With HSE06 + SOC, we obtain for an InGaP (In fraction 0.6875)/AlGaAs (Al fraction 0.6875) heterostructure, (110) orientation, at the in-plane lattice constant of Al0.6875Ga0.3125As an electron barrier from the first layer into the second of 0.258 eV, a hole barrier from the first layer into the second of 0.0189 eV, a theoretical first layer's gap of 1.69 eV and a theoretical second layer's gap of 1.97 eV.

Calculations on a HoTe(100)/CaS(100) junction with r2SCAN+rVV10 (remark: this method failed a lab check: work of separation) yield a work of separation of 0.339 J/m².

With HSE06 with r2SCAN's spin-orbit shift, we obtain for MoTeS on MoSeTe (remark: unreliable, as it has next to no gap) a theoretical lower sheet's gap of 1.59 eV and a theoretical upper sheet's gap of 1.49 eV.

With r²SCAN, we obtain for Zr3TiN (P2_1/m, monoclinic) a volume of 18.1 Å³ per atom.

With r2SCAN+rVV10, we obtain for an orthorhombic SrZrO3(010)/KMgF3(100) junction a work of separation of 2.06 J/m², a shortest distance across of 1.98 Å and an interface dipole of -0.884 eV.

With a dielectric-dependent hybrid + SOC, we obtain for β-Al1.5In0.25Ga0.25O3/β-Al0.5Ga1.5O3 on β-Al0.5Ga1.5O3(001) an electron barrier from the first layer into the second of -0.471 eV, a theoretical first layer's gap of 6.31 eV and a theoretical second layer's gap of 5.55 eV.

With r2SCAN+rVV10, we obtain for the CrCl3 homobilayer (parent space group 12) (remark: this method failed a lab check: normal stiffness) a normal stiffness of 49.3 GPa/nm.

With r2SCAN+rVV10, we obtain for a Ti3SiC2(0001)/SiS2(100) junction (remark: this method failed a lab check: work of separation) a work of separation of 2.58 J/m².

Calculations on Te(10-10) contacted by Nb(110) with r2SCAN+rVV10 with HSE06 band edges (remark: this method failed a lab check: a barrier's change between two metals on one substrate) yield an electron barrier of 0.437 eV and a hole barrier of -0.0250 eV.

Calculations on an InGaAs (In fraction 0.25)/In0.375Al0.5Ga0.125As heterostructure, (001) orientation, at the in-plane lattice constant of In0.25Al0.75As with HSE06 + SOC yield an electron barrier from the first layer into the second of 0.421 eV, a hole barrier from the first layer into the second of 0.245 eV, a theoretical first layer's gap of 0.860 eV and a theoretical second layer's gap of 1.53 eV.

With r2SCAN+rVV10, we obtain for the Mo(110)–LiTaO3(10−10) interface a spacing of 1.55 Å.

With r2SCAN+rVV10 with HSE06 band edges, we obtain for a triclinic HfZrO4(001) [baddeleyite (001)]/HfO2(010) [Pbca] junction a valence offset (film less substrate) of 0.496 eV and a conduction offset (film less substrate) of -0.145 eV.

Calculations on P63/mmc BN(0001) on P3121 GaPO4(0001) with r2SCAN+rVV10 with HSE06 band edges yield a valence offset (film less substrate) of 2.42 eV and a conduction offset (film less substrate) of 1.22 eV.

Calculations on a Lu(0001)/TiSi(110) junction with r2SCAN+rVV10 yield a work of separation of 2.86 J/m², a shortest distance across of 2.71 Å and a contact potential of -0.346 eV.

Calculations on an InGaAs (In fraction 0.5)/In0.1875Al0.0625Ga0.75As heterostructure, (001) orientation, at the in-plane lattice constant of In0.3125Al0.6875As with HSE06 + SOC yield an electron barrier from the first layer into the second of 0.164 eV, a hole barrier from the first layer into the second of 0.0491 eV, a theoretical first layer's gap of 0.715 eV and a theoretical second layer's gap of 0.927 eV.

With r2SCAN+rVV10, we obtain for bilayer AsI3 (remark: this method failed a lab check: normal stiffness) a normal stiffness of 25.1 GPa/nm.

With r2SCAN+rVV10, we obtain for a MgAu(110)/Mg(10-10) junction a work of separation of 1.63 J/m², a shortest distance across of 2.64 Å and a contact potential of 0.490 eV.

Calculations on an Er2O2Se(0001)/Si(111) junction, coincidence cell 4 with r2SCAN+rVV10 with HSE06 band edges (remark: 4f levels left out) yield a valence offset (film less substrate) of -1.25 eV and a conduction offset (film less substrate) of 0.613 eV.

With r2SCAN+rVV10 with HSE06 band edges, we obtain for a MgO(100)/SrTiO3(100) junction a valence offset (film less substrate) of -0.339 eV and a conduction offset (film less substrate) of 3.02 eV. When the interface of MgO with SrTiO3 is measured, the valence band offset is 0 eV (in size).

Calculations on P-4m2 AlInP2(001) [zincblende (100)] on Pnma Sr2Sn(001) with r2SCAN+rVV10 with HSE06 band edges yield a valence offset (film less substrate) of -0.779 eV and a conduction offset (film less substrate) of 0.880 eV.

Calculations on Pm-3m Sc3InN(100) on I4/mmm Ba2HfS4(001) with r2SCAN+rVV10 with HSE06 band edges (remark: this method failed a lab check: a barrier's change between two metals on one substrate) yield an electron barrier of -1.18 eV and a hole barrier of 2.81 eV.

With r²SCAN, we obtain for TiP (P6_3/mmc, hexagonal) a smallest cell that fits diamond(001) within 2% of 114 Å².

With r2SCAN+rVV10, we obtain for the Ru(0001)–Hf-terminated SrHfO3(010) interface a spacing of 2.09 Å.

Calculations on a Cd(0001)/Ba3As2O8(0001) junction with r2SCAN+rVV10 yield a shortest distance across of 2.69 Å and an interface dipole of 1.80 eV.